DFT results

1. TiPtAs (titanium platinum arsenide) (No. 189): r2SCAN+rVV10 magnetic moment per atom 0.00 μB per atom
2. NaBC<sub>2</sub>O<sub>6</sub> (No. 20): r2SCAN formation energy per atom -1.82 eV atom⁻¹
3. Sr<sub>2</sub>LaTaO<sub>6</sub> (strontium lanthanum tantalum oxide) (No. 14): HSE06 calculated electronic band gap 5.34 eV
4. intermetallic Mn<sub>4</sub>Co<sub>3</sub>Al (No. 229): r2SCAN maximum atomic magnetic moment μ<sub>max</sub> 3.11 μB, saturation magnetisation μ_0M_s 1.96 T, Fermi-level spin polarization magnitude 67 %, ferromagnetic stabilization energy relative to the lowest competing magnetic order 87 meV per magnetic atom